Relaxed structures from a DFT study of the aqueous cleavage of the Zn-O bond of Zn(OH)(H2O)2-OSn(OH)3 (a cluster model of an oxide of In, Ga, Zn or Sn, such as IGZO or ITO) by F⁻; 3 further explicit waters

They can include metastable forms and fragments. Learned potentials proposed many of the starting structures.

The reactants' complex (1 F, 14 H, 10 O, 1 Sn and 1 Zn atoms, charge -1, singlet), relaxed in B3LYP-D4 in a continuum of water:
27
pbc="F F F"
O -0.033 -2.324 -0.804
Sn 1.809 -1.406 -0.349
O 3.438 -0.189 0.05
O 1.451 -0.132 -1.982
O 0.655 -0.103 0.9
Zn -1.035 0.912 0.374
O -1.963 -0.882 0.014
O -0.078 1.776 -1.231
O 2.865 -2.767 -1.493
F -3.276 3.087 2.06
O 2.146 -2.672 1.25
O -2.854 1.933 -0.128
O -1.107 1.905 2.179
H -0.053 -3.222 -0.439
H 3.955 -0.577 0.772
H 0.999 -0.617 -2.688
H -2.658 -0.838 -0.66
H 1.274 0.491 1.351
H 0.544 1.046 -1.606
H -1.24 -1.53 -0.333
H -0.658 2.054 -1.956
H 1.661 -2.346 2.023
H -1.017 1.333 2.956
H -2.747 2.572 -0.85
H -3.13 2.469 0.69
H 3.048 -2.388 -2.365
H -1.997 2.412 2.264
